DFT results

| Formula | System | Method | Hirshfeld partial charge on Rh in the reaction product [e] |
|---|---|---|---|
| gas-phase oxidative-addition pathway from RhH(PF3)3 + CH4 to RhH2(CH3)(PF3)3 | - | ωB97X-D3(BJ) | 0.10 |
| the gas-phase oxidative addition Rh(C2H4)2(acac) + SiH2Cl2 → Rh(SiH2Cl)(C2H4)2(acac)Cl | acac: acetylacetonate | ωB97X-D3(BJ) | 0.36 |
| gas-phase oxidative addition of H2S at Rh(C2H4)(acac) to form RhH(C2H4)(acac)(SH) | acac: acetylacetonate | ωB97X-D3(BJ) | 0.40 |